Calculated properties

Fe2Ca3LiN3 (space group Cccm) was studied in DFT (r2SCAN), where its magnetization M equals 0.00 μ_B/atom.
IrKP2 (space group I-42d) was studied in DFT (r2SCAN), where its magnetization M equals 0.00 μ_B/atom.
Within r²SCAN+rVV10, BN (boron nitride) (space group P-6m2) is found to have a magnetization M of 0.00 μ_B/atom.
Within r²SCAN+U, MnCoSr2O6 (space group Fm-3m) is found to have a magnetization M of 0.71 μ_B/atom.
TlFeO4H3 (space group P1) was studied in r²SCAN+U+rVV10, where its magnetization M equals 0.00 μ_B/atom.
Within r²SCAN+rVV10, CuRbCs2O2 (space group P42/mnm) is found to have a magnetization M of 0.00 μ_B/atom.
VMg4O5 (space group I4/m) was studied in DFT (r2SCAN), where its magnetization M equals 0.00 μ_B/atom.
Within r²SCANh, CaSr3Sb2O9 (space group P-3m1) is found to have a magnetization M of 0.00 μ_B/atom.
Sn2Pd2NbY (space group I-42d) was studied in DFT (r2SCAN), where its magnetization M equals 0.00 μ_B/atom.
BaCuSi2O6 (Han purple) (space group Fmmm) was studied in DFT (r2SCAN), where its magnetization M equals 0.00 μ_B/atom.
Within DFT (r2SCAN), PbBeSc3 (space group Pm-3m) is found to have a magnetization M of 0.00 μ_B/atom.
CrCsSe2 (space group R-3m) was studied in DFT (PBE), where its magnetization M equals 0.00 μ_B/atom.